## TiCu in P4/mmm, No. 123, (110) face, 3.7-Å-thick slab
DFT-PBE results
N(E) within ~0.2 eV of E_F: 1.508 states/eV per atom

## SnGeSeTe in Pmc21
GLLB-SC results
remark: doubtful
conduction-band effective mass: 0.19 m₀

## YScFe4 in F-43m, No. 216, neutral Y vacancy, 24 atoms per supercell
DFT (LDA) results
N(E) within ~0.4 eV of E_F: 1.068 states/eV per atom
spin polarization around the Fermi energy: -17.65 %
total magnetization of the cell: 22.23 Bohr magnetons
largest local spin magnetic moment μ_spin: 1.722 Bohr magnetons

## B3 aluminum phosphide
PBEsol+D3 results
volume: 20 Å³/atom